We ran PBE+D3 on Al3InSb2Bi2 [#42] (remark: doubtful: it includes the strain energy of another functional's geometry) and found that its energy of mixing ΔE_mix (reference states: In2SbBi and Al2SbBi, both in space group P4mm) is 22.09 meV per atom.
We ran r2SCAN+rVV10 on AlInSbBi [Pmm2] (remark: doubtful: it includes the strain energy of another functional's geometry) and found that its energy of mixing ΔE_mix (reference states: In2SbBi and Al2SbBi, both in space group P4mm) is 68.15 meV per atom.